DFT results

[RPBE//rev-vdW-DF2] the reaction Ru(dmpd)2(g) + 14 HCOOH(g) → Ru(s) + 28 CO(g) + 25 H2(g), dmpd: 2,4-dimethylpentadienyl (remark: this method missed its lab check, putting depositions too far uphill): electronic energy change of the reaction, ΔE = 29.98 eV, Gibbs free energy of reaction at 200 °C and 1 bar partial pressure of each gas = -1.56 eV, Gibbs free energy of reaction at 300 °C and 1 bar partial pressure of each gas = -6.80 eV, Gibbs free energy of reaction at 400 °C and 1 bar partial pressure of each gas = -12.07 eV
[r²SCAN with semicore states] amorphous InGaZnO4 of low density (4.75 g/cm³), O atom (bonded to 2 Ga and 1 Zn at 1.82 to 1.94 Å) (the lower in coupling of 2 such), defect-free, quenched sample 6 (remark: such values missed their lab check; a learned potential made the glass): ¹⁷O C_Q = 5.27 MHz
[RPBE ΔSCF on r²SCAN+rVV10 geometries] bare NiAl(110), N atom (bonded to 2 C and Sn, and to Al of the surface; N-C 1.47 Å, N-Sn 2.24 Å, N-surface Al 2.08 Å) of intact adsorbed Sn(NMe2)4, coverage 1.08 per nm² (remark: not checked against measurements; partly dissociated, with a bond stretched by over 18%): N 1s BE shift vs. N bonded to 2 C and Sn in Sn(NMe2)4(g) (WF of adsorbate-free surface added) = -0.05 eV
[rev-vdW-DF2] CH3CH2CH2CH3 adsorbed on the Si-terminated (10-11) surface of hexagonal MoSi2: C-C bond length of the adsorbed species = 1.53 Å
[ωB97M-V//ωB97X-D3(BJ)] gas-phase dissociative electron attachment e⁻ + SiCl3(StBu) → SiCl3⁻ + StBu (remark: not checked against measurements): reaction threshold energy from thermochemistry at 0 K = 0.77 eV
[DFT (PBEsol)] m-phase HfO2 (P21/c) with a silicon content of 3.12% of all cations, stress-free, one quasi-random Hf31SiO64 cell (remark: not checked against measurements): direction-averaged optical permittivity = 4.91
[harmonic transition-state theory on RPBE//rev-vdW-DF2] reaction Al(N(CH3)2)(CH3)2* → Al(N(CH3)2)(CH3)* + CH3* on Al-terminated γ-TiAl(110) (remark: no saddle was found on the path): log₁₀(k_−1/s⁻¹), reverse step, per site with θ = 1 for each reacting adsorbate, T = 300 °C = 8.8, reactive sticking coefficient at 300 °C (log10) = -1.9
[ωB97M-V//ωB97X-D3(BJ)] gas-phase dissociative ionization e⁻ + SnH2(NMe3) → SnH(NMe3) + H⁺ + 2 e⁻ (remark: not checked against measurements): reaction threshold energy from thermochemistry at 0 K = 16.24 eV
[optB88-vdW//PBE0-D3(BJ)] gas-phase reaction CH3NCCH2 → CH2CN + CH3: Δ_rH(298 K) = 226.1 kJ/mol
[HSE06 on r²SCAN geometries] niobium diboride (NbB2) (P6/mmm), interstitial Ru diffusion (remark: not checked against measurements; a hybrid on so coarse a k-mesh is unreliable in a metal): E_m in the (001) plane = 3.39 eV
[rev-vdW-DF2//r²SCAN+rVV10] initially bare α-quartz SiO2(0001), closed by siloxane bridges, after adsorbing 4.9 HBr per nm², removal of one surface atom as H2O(g), 1.44 nm² cell (remark: not checked against measurements; a rebuilt layer, which a real surface needn't reach; an upper bound): ΔE_rem (minimum over sites found, any ligands supplied by the surface) = 0.86 eV
[rev-vdW-DF2] silicon (100)-(2×1) surface with one OH group and one hydrogen atom per dimer and the groups lined up on one side of the row, band of the C-H stretch of CH2 bonded to C and N (the higher in wavenumber of 2 such; one mode per cell) at the reacting site after the step O-H* + Hf(NEtMe)4 → O-Hf(NEtMe)3* + HNEtMe, 1.2 nm² cell (remark: not checked against measurements; the product may have lower forms): IR intensity per cell with the field normal to the surface = 0.3 km/mol
[DFT (PBEsol)] LaRu4B4 (P42/n), r2SCAN structure: (ρ₀λ)_a, constant mean free path = 21.4 ×10⁻¹⁶ Ω m², (ρ₀λ)_c, constant mean free path = 14.3 ×10⁻¹⁶ Ω m², product of bulk resistivity and electron mean free path ρ_0λ (constant λ, conductivity averaged over directions) = 18.4 ×10⁻¹⁶ Ω m²
[r²SCAN+rVV10] bulk NiCl2 (R-3m), etch reaction NiCl2(s) + PMe3(g) → NiCl2(PMe3)(g) (remark: a structure isn't fully relaxed; another spin state is close in energy): overall reaction energy per removed atom = 0.89 eV
[RPBE//rev-vdW-DF2] CH3CH adsorbate on CoSi2(111), Si-terminated (remark: the same calculation in rev-vdW-DF2 missed its lab check): formation energy relative to CH4(g) and H2(g) = 2.05 eV
[transition-state theory on rev-vdW-DF2//r²SCAN+rVV10] bare TiN(100), reaction ZrCl4 → ZrCl3* + Cl*, 1.16 nm² cell, gas at 10 Pa (remark: this method missed its lab check on sticking probabilities): Arrhenius activation energy for reaction from the adsorbed state (250 °C) = 1.41 eV, common logarithm of the forward reaction rate coefficient (per second, from the adsorbed state) at 250 °C = -0.3, log10 of the reverse rate constant in s⁻¹ at 250 °C = 11.5, log10(r_fwd / s⁻¹) per site at 250 °C, reverse reaction neglected = -0.3